Calculated properties

C₂₄H₂₈Co₂ (No. 2) / r²SCAN+rVV10 / average atomic basin volume of cobalt from Bader analysis 11.3 Å³ / average atomic basin volume of carbon from Bader analysis 10.1 Å³ / average atomic basin volume of hydrogen from Bader analysis 7.0 Å³
MgIn2S4 (Pnma) / DFT (r2SCAN) / average atomic basin volume of magnesium from Bader analysis 6.1 Å³ / average atomic basin volume of indium from Bader analysis 16.8 Å³ / average atomic basin volume of sulfur from Bader analysis 29.5 Å³